## V13Ga3 (Amm2)
r2SCAN results
remark: metallic, and in good metals electrons carry most of the heat
Pugh ratio (K/G): 1.95
speed of longitudinal sound waves: 6.05 km/s
transverse acoustic velocity: 3.34 km/s
mean sound speed: 3.72 km/s
Debye temperature TD: 462 K
minimum phonon thermal conductivity: 1.2 W/m·K

## V10Si6N (P-31m)
r2SCAN results
remark: metallic, and in good metals electrons carry most of the heat
Pugh ratio (K/G): 1.51
speed of longitudinal sound waves: 8.55 km/s
transverse acoustic velocity: 5.07 km/s
mean sound speed: 5.62 km/s
Debye temperature TD: 725 K
minimum phonon thermal conductivity: 2.0 W/m·K

## ScPdAl (Pnma)
r2SCAN results
remark: metallic, and in good metals electrons carry most of the heat
Pugh ratio (K/G): 3.75
speed of longitudinal sound waves: 5.30 km/s
transverse acoustic velocity: 2.35 km/s
mean sound speed: 2.65 km/s
Debye temperature TD: 304 K
minimum phonon thermal conductivity: 0.82 W/m·K

## MgZr4Te8 (C2/m)
r2SCAN+rVV10 results
remark: metallic, and in good metals electrons carry most of the heat
Pugh ratio (K/G): 1.48
speed of longitudinal sound waves: 3.52 km/s
transverse acoustic velocity: 2.10 km/s
mean sound speed: 2.32 km/s
Debye temperature TD: 224 K
minimum phonon thermal conductivity: 0.45 W/m·K

## CaCuSn (Imm2)
r2SCAN results
remark: metallic, and in good metals electrons carry most of the heat
Pugh ratio (K/G): 1.60
speed of longitudinal sound waves: 4.47 km/s
transverse acoustic velocity: 2.61 km/s
mean sound speed: 2.89 km/s
Debye temperature TD: 307 K
minimum phonon thermal conductivity: 0.68 W/m·K

## LaYNi2Si2 (P-3m1)
r2SCAN results
remark: metallic, and in good metals electrons carry most of the heat
Pugh ratio (K/G): 2.65
speed of longitudinal sound waves: 5.21 km/s
transverse acoustic velocity: 2.61 km/s
mean sound speed: 2.93 km/s
Debye temperature TD: 325 K
minimum phonon thermal conductivity: 0.81 W/m·K

## Ca2YAgTe4 (P2/m)
r2SCAN+rVV10 results
Pugh ratio (K/G): 2.01
speed of longitudinal sound waves: 3.86 km/s
transverse acoustic velocity: 2.11 km/s
mean sound speed: 2.35 km/s
Debye temperature TD: 225 K
minimum phonon thermal conductivity: 0.46 W/m·K

## Y3AgAl3Sn2 (P-62m)
r2SCAN results
remark: metallic, and in good metals electrons carry most of the heat
Pugh ratio (K/G): 1.88
speed of longitudinal sound waves: 4.82 km/s
transverse acoustic velocity: 2.69 km/s
mean sound speed: 3.00 km/s
Debye temperature TD: 316 K
minimum phonon thermal conductivity: 0.71 W/m·K

## Nb5Al (Cmmm)
r2SCAN results
remark: metallic, and in good metals electrons carry most of the heat
Pugh ratio (K/G): 3.26
speed of longitudinal sound waves: 5.52 km/s
transverse acoustic velocity: 2.58 km/s
mean sound speed: 2.90 km/s
Debye temperature TD: 332 K
minimum phonon thermal conductivity: 0.88 W/m·K

## BiIn2CrS6 (P2_1/m)
r2SCAN+rVV10 results
remark: metallic, and in good metals electrons carry most of the heat
Pugh ratio (K/G): 1.58
speed of longitudinal sound waves: 3.39 km/s
transverse acoustic velocity: 1.99 km/s
mean sound speed: 2.21 km/s
Debye temperature TD: 230 K
minimum phonon thermal conductivity: 0.50 W/m·K

## Ba2In2Ge (C2/m)
r2SCAN results
remark: metallic, and in good metals electrons carry most of the heat
Pugh ratio (K/G): 1.62
speed of longitudinal sound waves: 3.27 km/s
transverse acoustic velocity: 1.90 km/s
mean sound speed: 2.11 km/s
Debye temperature TD: 191 K
minimum phonon thermal conductivity: 0.37 W/m·K

## C2H12O4S (P2_1/c)
r2SCAN+rVV10 results
Pugh ratio (K/G): 2.18
speed of longitudinal sound waves: 3.79 km/s
transverse acoustic velocity: 2.02 km/s
mean sound speed: 2.26 km/s
Debye temperature TD: 330 K
minimum phonon thermal conductivity: 1.1 W/m·K